Simulation summary

With r2SCAN+D3(BJ), we obtain for the (100) surface of BaZnO2 (Pna21) (6.3 Å film) an IP of 3.4 eV. With r2SCAN+D3(BJ), we obtain for the (001) surface of Hf2TiO6 (P42/mnm) (18.7 Å film) an IP of 5.1 eV.